Computed values

Al2NbTi9 (space group P4/mmm, tetragonal)
functional: DFT (r2SCAN)
density of electronic states at εF: 1.14 per eV per atom

Pd3AuSn (space group C2/c)
functional: DFT (r2SCAN)
density of electronic states at εF: 0.38 per eV per atom

Mg9In2Sn (space group P4/mmm)
functional: DFT (r2SCAN)
density of electronic states at εF: 0.39 per eV per atom

Mg2Zn (space group Pnma, orthorhombic)
functional: DFT (r2SCAN)
density of electronic states at εF: 0.36 per eV per atom